Computed values

## α-cristobalite SiO2(101) with 4.9 single silanols per nm², band of the bend of OH bonded to Si (mixed with the Si-O stretch of OH bonded to Si; motion of the slab's own bonds; 2 modes per cell) at the reacting site after the step O-Mo(NMe2)3* → O-MoH(NMe2)2* + MeN=CH2 (earlier: Mo(NMe2)4 binds at O-H and loses NMe2 as HNMe2), 1.6 nm² cell
r2SCAN+rVV10 results
remark: such values missed their lab check in r2SCAN+rVV10; the product may have lower forms
intensity-weighted ⟨ν̃_harm⟩: 1006 cm-1
harmonic freq. (deuterated, H → D): 846 cm-1